Simulation summary

| compound | space group | theory | result |
|---|---|---|---|
| (01-11) LuCuZnAsP surface | P3m1 | r2SCAN meta-GGA | surface formation energy 0.7 J/m2 |
| (0001) Ta4C3P surface | P63/mmc | r2SCAN+rVV10 | surface formation energy 2.4 J/m2 |
| NaCaNb2O6 | Pmn21 | r2SCAN meta-GGA | enthalpy of formation -2.9 eV atom⁻¹ |
| (11-23) Mo2O3 surface | R-3c | r2SCAN meta-GGA | work function Φ 3.6 eV |
| Cu2Ag6Zn3Si2 | I-43m | r2SCAN meta-GGA | incompressibility 110 GPa |
| Sm5YN4 | P2/c | r2SCAN meta-GGA | incompressibility 92 GPa |
| Cd2TaNbO6 | Ima2 | r2SCAN meta-GGA | enthalpy of formation -2.3 eV atom⁻¹ |
| LiErSe2 | R-3m | r2SCAN meta-GGA | D_calc 6.10 g/cm^3; energy above the convex hull of competing phases -56 meV per atom |